First-principles data

Q: What does LDA give for the (100) facet of tetragonal AsSU in I4/mmm (7.6 Å film)?
A: The workfunction is 4.65 eV.

Task: estimate the optB88-vdW result for a (101) slab of intermetallic MgTi₂Ir₂ (about 11 Å thick (on the ordered crystal's own axes), with Rh for the outermost Ir).
Answer: workfunction 3.85 eV

Task: estimate the HSE06 result for the (110) facet of tetragonal intermetallic Ag₉Cu in P4/mmm (6.1 Å film).
Answer: workfunction 4.22 eV

Task: estimate the PBEsol result for the (100) facet of orthorhombic intermetallic CaPdBi in Pnma (11.1 Å film) (remark: doubtful: the cells may differ in a second way, such as a distortion that only some of them made, so their differences needn't come from the stated change).
Answer: workfunction 3.88 eV